{"formula": "zirconium trichloride", "sg": "P6_3/mcm", "xc": "DFT-r2SCAN", "Zr spin moment [Bohr magnetons]": 0.10}